{"compound": "OsAl", "space_group": "No. 221", "system": "vacancy-mediated Li diffusion, on Al's site, paired with a vacancy of Al", "method": "r2SCAN", "q_Bader(Li) at the transition state [e]": 0.81, "transition-state lithium magnetic moment [μ_B]": 0, "relaxation volume ΔV_rel at the transition state [Å^3]": 0.7, "minimum Li-Al distance at the transition state [Å]": 2.32, "minimum Li-Os distance at the transition state [Å]": 2.53}
{"compound": "bare (101) surface of anatase TiO2", "system": "surface Ti atom (bonded to 5 O, and to O of the adsorbate; 0.8 Å below the adsorbate-free surface's top heavy atom; one of 2 alike) beside intact adsorbed RuO4, coverage 0.86 per nm²", "method": "HSE06 ΔSCF on r2SCAN+rVV10 geometries", "remark": "its lab check passed, but had no case like this; its calibration, in a metal, may not carry over; less sure for a transition metal in a compound", "Ti 2p3/2 core-level binding energy (CLBE, from the surface's pre-adsorption vacuum level, aligned to one measured peak) [eV]": 463.54}
{"compound": "aqueous-phase peracetic acid oxidation of the Ge-Si bond in a Ge(OH)3-SiH3 cluster representing SiGe", "system": "3 further explicit waters, etchant at 1 mol/L, an alternative to the lowest path found, multistep oxidation", "method": "PBE0-D3(BJ)/SMD//B3LYP-D4", "remark": "this method missed its lab check; ωB97M-V's barriers for Ge and SiGe are far above those from measured etch rates", "Gibbs free energy barrier at 25 °C (largest rise from the reactants or any preceding minimum) [kJ/mol]": 68.3}
{"compound": "the reaction N2H4* + Cl* → NH2NH* + HCl* on Ir(111) precovered with 7.8 Cl per nm²", "system": "1.03 nm² cell", "method": "r2SCAN+rVV10//rev-vdW-DF2", "remark": "the same calculation in rev-vdW-DF2 missed its lab check on clean surfaces' barriers; the barrier may be too high, as the path starts above the reactants' lowest state; the layer rearranges into a higher form than its reference, and a lower one may exist; the search may have missed a lower arrangement of the layer; it binds differently on the clean surface", "transition-state destabilization relative to the clean surface, both energies referenced to the gas (positive = less stable) [eV]": 0.41}